DFT results

According to r²SCAN, a neutral nitrogen vacancy (VN) in Al3SiCN3 (space group P3m1, #156) has a change of the net moment by a vacancy of 1 μB. According to r²SCAN, a neutral bismuth vacancy (VBi) in GaBiO3 (space group R3c, #161) has a change of the net moment by a vacancy of 2.33 μB. At the r²SCAN level, a neutral copper vacancy (VCu) in GaCuTeSe (space group Cc, #9) shows a change of the net moment by a vacancy of 0.00 μB. At the r²SCAN level, a neutral indium vacancy (VIn) in In3Pd2Gd3 (space group P-62m, #189) shows a change of the net moment by a vacancy of 0.34 μB. According to r2SCAN+rVV10, a neutral silver vacancy (VAg) in AgSbTe (space group C2/m, #12) has a change of the net moment by a vacancy of 0.00 μB. At the r²SCAN level, a neutral oxygen vacancy (Vac_O) in V2InO5 (space group Cmcm, #63) shows a change of the net moment by a vacancy of 0.00 μB. According to r2SCAN+rVV10, a neutral sulfur vacancy (VS) in La3SbS6 (space group P2_1, #4) has a change of the net moment by a vacancy of 0.00 μB. According to r²SCAN, a neutral sulfur vacancy (VS) in PtEr7S5 (space group Cmcm, #63) (remark: 4f moments left out) has a change of the net moment by a vacancy of 0.00 μB. At the r2SCAN+U level, a neutral oxygen vacancy (Vac_O) in β-LiVO5As shows a change of the net moment by a vacancy of 0.00 μB. At the HSE level, a neutral oxygen vacancy (VO) in GaNaO2 (space group Pna2_1, #33) shows a change of the net moment by a vacancy of 0.00 μB. At the r²SCAN level, a neutral nitrogen vacancy (VN) in wurtsalt ZrZnN2 (space group P3m1, #156) shows a change of the net moment by a vacancy of 0.00 μB. According to r²SCAN, a neutral oxygen vacancy (VO) in Ag2BaO2 (space group I4_1/amd, #141) has a change of the net moment by a vacancy of 0.00 μB.